DFT results

optB88-vdW on rev-vdW-DF2 geometries run on bare Ir(111), ordered monolayer of the alcohol C8H18O (R-OH → RO* + ½ H2, R = octyl), 4.49 molecules per nm², 2 per cell (remark: this kind of calculation missed its lab check; such changes were mostly too negative; noisy by about 0.05 eV) finished: work function change upon coating = -1.00 eV
r2SCAN+rVV10 on rev-vdW-DF2 geometries run on bare RuAl(110), ordered monolayer of the phosphonic acid C12H11O3P (R-PO(OH)2 → RPO3H* + ½ H2, R = biphenyl-4-yl), 3.99 molecules per nm², 2 per cell (remark: this kind of calculation missed its lab check; r2SCAN+rVV10's magnetism here may be an artefact; such changes were mostly too negative) finished: work function change upon coating = -2.28 eV
optB88-vdW on rev-vdW-DF2 geometries run on bare Al(111), ordered monolayer of the alkyne C6H10 (R-C≡CH → RCC* + ½ H2, R = butyl), 4.15 molecules per nm², 2 per cell (remark: this kind of calculation missed its lab check; such changes were mostly too negative; noisy by about 0.05 eV; a thicker slab binds a little more weakly) finished: work function change upon coating = -1.11 eV
BEEF-vdW on rev-vdW-DF2 geometries run on bare AlN(10-10), ordered monolayer of the carboxylic acid C12H24O2 (R-COOH → RCOO* + H*, R = undecyl, H* on a surface anion), 2.59 molecules per nm², 2 per cell (remark: this kind of calculation missed its lab check; such changes were mostly too negative) finished: ΔΦ (vacuum level shift, no band bending) = -1.37 eV
optB88-vdW on rev-vdW-DF2 geometries run on unpassivated (10-10) face of wurtzite ZnO, ordered monolayer of the carboxylic acid C7H6O2 (R-COOH → RCOO* + H*, R = phenyl, H* on a surface anion), molecules packed at 2.39 per nm², 2 to a cell (remark: this kind of calculation missed its lab check; such changes were mostly too negative) finished: ΔΦ (vacuum level shift, no band bending) = -0.81 eV
BEEF-vdW on rev-vdW-DF2 geometries run on adsorbate-free rutile-type SnO₂(110), ordered monolayer of the carboxylic acid C7H5F9O2 (R-COOH → RCOO* + H*, R = 1H,1H,2H,2H-perfluorohexyl, H* on a surface anion), molecules packed at 1.86 per nm², 2 to a cell (remark: this kind of calculation missed its lab check; sensitive to the slab's thickness; such changes were mostly too negative) finished: ΔΦ (vacuum level shift, no band bending) = -1.48 eV
rev-vdW-DF2 run on bare Ru(10-10), ordered monolayer of the carboxylic acid C5H10O2 (R-COOH → RCOO* + ½ H2, R = butyl), 4.36 molecules per nm², 1 per cell (remark: this kind of calculation missed its lab check; such changes were mostly too negative) finished: work function change upon coating = -1.47 eV
rev-vdW-DF2 run on pristine Rh(111), ordered monolayer of the phosphonic acid C4H11O3P (R-PO(OH)2 → RPO3* + H2, R = butyl), molecules packed at 4.02 per nm², 1 to a cell (remark: this kind of calculation missed its lab check; such changes were mostly too negative) finished: work function change upon coating = -1.06 eV
r2SCAN+rVV10 on rev-vdW-DF2 geometries run on pristine Pt(111), ordered monolayer of the sulfonic acid C8H18O3S (R-SO3H → RSO3* + ½ H2, R = octyl), molecules packed at 3.75 per nm², 1 to a cell (remark: this kind of calculation missed its lab check; such changes were mostly too negative) finished: work function change upon coating = -0.18 eV
optB88-vdW on rev-vdW-DF2 geometries run on pristine Ta(110), ordered monolayer of the carboxylic acid C12H25NO2 (R-COOH → RCOO* + ½ H2, R = 11-aminoundecyl), molecules packed at 5.21 per nm², 2 to a cell (remark: this kind of calculation missed its lab check; such changes were mostly too negative; noisy by about 0.05 eV; a carboxylate has bent over, and binds through its carbon too) finished: work function change upon coating = -1.47 eV
r2SCAN+rVV10 on rev-vdW-DF2 geometries run on β-Si3N4(0001) with 6.0 OH and 6.0 NH per nm², ordered monolayer of the aminosilane C15H33NSi (O-H* + R-SiMe2(NMe2) → O-SiMe2R* + HNMe2, R = undec-10-enyl), 2 molecules per nm², 1 per cell (remark: this kind of calculation missed its lab check; such changes were mostly too negative) finished: ΔΦ (vacuum level shift, no band bending) = -0.98 eV
rev-vdW-DF2 run on bare NiAl(110), ordered monolayer of the thiol C10H5F17S (R-SH → RS* + ½ H2, R = 1H,1H,2H,2H-perfluorodecyl), 3.46 molecules per nm², 2 per cell (remark: this kind of calculation missed its lab check; such changes were mostly too negative) finished: work function change upon coating = 0.05 eV
BEEF-vdW on rev-vdW-DF2 geometries run on adsorbate-free rutile-type TiO₂(110), ordered monolayer of the thiol C10H5F17S (R-SH → RS* + H*, R = 1H,1H,2H,2H-perfluorodecyl, H* on a surface anion), molecules packed at 3.49 per nm², 2 to a cell (remark: this kind of calculation missed its lab check; sensitive to the slab's thickness; such changes were mostly too negative; protons moved, so the layer isn't quite the equation's product) finished: ΔΦ (vacuum level shift, no band bending) = 0.27 eV
optB88-vdW on rev-vdW-DF2 geometries run on bare α-Al2O3(0001), ordered monolayer of the carboxylic acid C12H25NO2 (R-COOH → RCOO* + H*, R = 11-aminoundecyl, H* on a surface anion), 2.56 molecules per nm², 1 per cell (remark: this kind of calculation missed its lab check; such changes were mostly too negative) finished: ΔΦ (vacuum level shift, no band bending) = -0.87 eV
optB88-vdW on rev-vdW-DF2 geometries run on 4H-SiC(0001) slab whose top Si atoms each carry one OH, ordered monolayer of the silanetriol C10H7F17O3Si (O-H* + R-Si(OH)3 → O-Si(OH)2R* + H2O, R = 1H,1H,2H,2H-perfluorodecyl), molecules packed at 3.05 per nm², 1 to a cell (remark: this kind of calculation missed its lab check; on the hexagonally stacked one of this polytype's two terraces; such changes were mostly too negative; the silanes aren't cross-linked; the uncoated slab has two close forms, which differ in work function; the reference surface relaxed to a lower form) finished: ΔΦ (vacuum level shift, no band bending) = 1.08 eV
rev-vdW-DF2 run on bare Ni(111), ordered monolayer of the phosphonic acid C6H7O3P (R-PO(OH)2 → RPO3* + H2, R = phenyl), 3.85 molecules per nm², 2 per cell (remark: this kind of calculation missed its lab check; such changes were mostly too negative) finished: work function change upon coating = -1.31 eV
BEEF-vdW on rev-vdW-DF2 geometries run on clean hexagonal La₂O₃(0001) slab, ordered monolayer of the thiol C4H10S (R-SH → RS* + H*, R = butyl, H* on a surface anion), molecules packed at 3.74 per nm², 2 to a cell (remark: this kind of calculation missed its lab check; such changes were mostly too negative; includes a rearrangement of the surface) finished: ΔΦ (vacuum level shift, no band bending) = -0.33 eV
rev-vdW-DF2 run on pristine Mo(110), ordered monolayer of C6H6O (R-OH → RO* + ½ H2, R = phenyl), molecules packed at 3.58 per nm², 1 to a cell (remark: this kind of calculation missed its lab check; such changes were mostly too negative; a ring has leant over, and binds through its carbons) finished: work function change upon coating = -1.21 eV
optB88-vdW on rev-vdW-DF2 geometries run on bare (001) surface of the monoclinic polymorph of ZrO₂, ordered monolayer of the phosphonic acid C10H6F17O3P (R-PO(OH)2 → RPO3H* + H*, R = 1H,1H,2H,2H-perfluorodecyl, H* on a surface anion), molecules packed at 3.73 per nm², 1 to a cell (remark: this kind of calculation missed its lab check; such changes were mostly too negative; the surface may rebuild to a lower form) finished: ΔΦ (vacuum level shift, no band bending) = 0.43 eV
r2SCAN+rVV10 on rev-vdW-DF2 geometries run on theta-TaN(0001) terminated by Ta, ordered monolayer of the thiol C12H26S (R-SH → RS* + ½ H2, R = dodecyl), molecules packed at 4.48 per nm², 1 to a cell (remark: this kind of calculation missed its lab check; such changes were mostly too negative) finished: work function change upon coating = -2.09 eV
r2SCAN+rVV10 on rev-vdW-DF2 geometries run on bare monoclinic HfO2(-111), ordered monolayer of the carboxylic acid C7HF5O2 (R-COOH → RCOO* + H*, R = pentafluorophenyl, H* on a surface anion), 2.29 molecules per nm², 1 per cell (remark: this kind of calculation missed its lab check; such changes were mostly too negative) finished: ΔΦ (vacuum level shift, no band bending) = -0.60 eV
BEEF-vdW on rev-vdW-DF2 geometries run on pristine Au(111), ordered monolayer of the phosphonic acid C6H2F5O3P (R-PO(OH)2 → RPO3H* + ½ H2, R = pentafluorophenyl), molecules packed at 3.43 per nm², 2 to a cell (remark: this kind of calculation missed its lab check; such changes were mostly too negative; without the herringbone reconstruction) finished: work function change upon coating = 0.92 eV
BEEF-vdW on rev-vdW-DF2 geometries run on bare (100) surface of ZrN, ordered monolayer of the carboxylic acid C19H38O2 (R-COOH → RCOO* + ½ H2, R = octadecyl), molecules packed at 4.77 per nm², 1 to a cell (remark: this kind of calculation missed its lab check; such changes were mostly too negative) finished: work function change upon coating = 0.27 eV
BEEF-vdW on rev-vdW-DF2 geometries run on pristine Ti(0001), ordered monolayer of the thiol C12H26S (R-SH → RS* + ½ H2, R = dodecyl), molecules packed at 3.85 per nm², 2 to a cell (remark: this kind of calculation missed its lab check; r2SCAN+rVV10's magnetism here may be an artefact; such changes were mostly too negative; without spin, though the layer may be magnetic) finished: work function change upon coating = -1.64 eV
r2SCAN+rVV10 on rev-vdW-DF2 geometries run on pristine Nb(110), ordered monolayer of the thiol C8H18S (R-SH → RS* + ½ H2, R = octyl), molecules packed at 4.34 per nm², 1 to a cell (remark: this kind of calculation missed its lab check; such changes were mostly too negative) finished: work function change upon coating = -2.27 eV
rev-vdW-DF2 run on bare tetragonal SrTiO3(001), SrO-ended, ordered monolayer of the phosphonic acid C4H11O3P (R-PO(OH)2 → RPO3H* + H*, R = butyl, H* on a surface anion), molecules packed at 4.95 per nm², 3 to a cell (remark: this kind of calculation missed its lab check; such changes were mostly too negative) finished: ΔΦ (vacuum level shift, no band bending) = 1.96 eV
r2SCAN+rVV10 on rev-vdW-DF2 geometries run on bare (110) surface of RuO₂, ordered monolayer of the alcohol C12H26O (R-OH → RO* + H*, R = dodecyl, H* on a surface anion), molecules packed at 3.4 per nm², 2 to a cell (remark: this kind of calculation missed its lab check; r2SCAN+rVV10's magnetism here may be an artefact; such changes were mostly too negative; without spin, though the layer may be magnetic) finished: work function change upon coating = -0.58 eV
BEEF-vdW on rev-vdW-DF2 geometries run on H-passivated Ge(100)-2×1 surface with H–Ge–Ge–H dimers, ordered monolayer of the alkene C9H10 (Ge-H* + R-CH=CH2 → Ge-CH2CH2R*, R = benzyl), molecules packed at 3.13 per nm², 2 to a cell (remark: this kind of calculation missed its lab check; such changes were mostly too negative) finished: ΔΦ (vacuum level shift, no band bending) = -0.67 eV
optB88-vdW on rev-vdW-DF2 geometries run on bare (100) surface of TiC, ordered monolayer of the phosphonic acid C12H27O3P (R-PO(OH)2 → RPO3H* + ½ H2, R = dodecyl), molecules packed at 3.06 per nm², 2 to a cell (remark: this kind of calculation missed its lab check; such changes were mostly too negative; noisy by about 0.05 eV) finished: work function change upon coating = -0.22 eV
r2SCAN+rVV10 on rev-vdW-DF2 geometries run on pristine (010) surface of β-Ga₂O₃, ordered monolayer of the phosphonic acid C18H39O3P (R-PO(OH)2 → RPO3H* + H*, R = octadecyl, H* on a surface anion), molecules packed at 2.91 per nm², 2 to a cell (remark: this kind of calculation missed its lab check; such changes were mostly too negative; protons moved, so the layer isn't quite the equation's product; includes a rearrangement of the surface) finished: ΔΦ (vacuum level shift, no band bending) = -1.03 eV
BEEF-vdW on rev-vdW-DF2 geometries run on adsorbate-free rutile-type GeO₂(110), ordered monolayer of the sulfonic acid C18H38O3S (R-SO3H → RSO3* + H*, R = octadecyl, H* on a surface anion), molecules packed at 3.74 per nm², 2 to a cell (remark: this kind of calculation missed its lab check; sensitive to the slab's thickness; such changes were mostly too negative) finished: ΔΦ (vacuum level shift, no band bending) = -1.16 eV
rev-vdW-DF2 run on pristine W(110), ordered monolayer of the carboxylic acid C7H5F9O2 (R-COOH → RCOO* + ½ H2, R = 1H,1H,2H,2H-perfluorohexyl), molecules packed at 2.83 per nm², 1 to a cell (remark: this kind of calculation missed its lab check; such changes were mostly too negative; a carboxylate has bent over, and binds through its carbon too) finished: work function change upon coating = 0.00 eV